## Si(100)-(2×1), with one H on each dimer atom, etch step (*Si)2(*SiH)SiF + HF(g) + HF(g) → (*Si)2SiF2 + *SiH2 + HF(g) (HF breaking the Si-Si dimer bond, with a second HF as the proton's relay), 1.18 nm² cell
ωB97M-V//r2SCAN+rVV10 results
remark: r2SCAN+rVV10 missed its lab check on barriers; other bonds change too
ETS − E_products(ads): 0.90 eV

## a Si dangling bond (backed by two C and one N) near the interface of nitrided SiO2 on 4H-SiC(11-20), 0.6 Å into the 4H-SiC from interface 1, total charge 0, reaction: Si• + HCl → Si-Cl + H
r2SCAN meta-GGA results
remark: one path at one site in one model; the products have a lower arrangement; not checked against measurements
ETS − EFS: 0.44 eV

## an O vacancy near the interface of HfSiO4 on Si(001), 0.4 Å into the amorphous HfSiO4 from interface 1, the upper (001) face of Si against HfSiO4, total charge +1, reaction: H in the O vacancy → the vacancy + H on a nearby anion
HISS results
remark: one path at one site in one model; the products have a lower arrangement; not checked against measurements
ETS − EFS: 0.46 eV
ΔE = E_final − E_initial: 1.62 eV

## SiO2(101) surface (α-cristobalite) bearing 4.9 OH/nm² as single silanols, reaction O-Zr(NMe2)3* + NH3 → O-Zr(NH2)(NMe2)2* + HNMe2 (co-reactant's ligand exchange; following O-H* + Zr(NMe2)4 → O-Zr(NMe2)3* + HNMe2; the grafted Zr is bonded to one O and one OH of the surface), 1.63 nm² slab cell
ωB97M-V//r2SCAN+rVV10 with a CCSD(T) cluster correction results
remark: r2SCAN+rVV10 missed its lab check on barriers; a barrierless path may exist; a lower path may exist; other bonds change too
barrier for the back reaction of the adsorbed products: 2.43 eV